First-principles data

Crystal & Symmetry & Case & Functional & Result \\
\hline
NaCl-type stannous selenide (110) surface & - & 10.5 Å thick film & DFT (PBEsol) & surface formation energy 0.47 J m-2 \\
GaAl2Sb3 & Imm2 & (100) surface, 4.4 Å film & revPBE+D3 & electron affinity (EA) 3.36 eV \\
monoclinic MnSbSe$_2$I & C2/m, no. 12 & Sn$_\text{Sb}$ defect, 25% Sn-doped & hybrid DFT (HSE06) & calculated largest energy gap near the Fermi level 1.486 eV; calculated energy gap between occupied and unoccupied states 0.000 eV; cell spin magnetic moment 19 μB; largest single-site spin moment (m$_{max}$) 4.479 μB \\
Pb3Sn2SeTe4 & I4mm & (100) surface, 6.7 Å film & DFT (PBEsol) & ionization energy 4.28 eV \\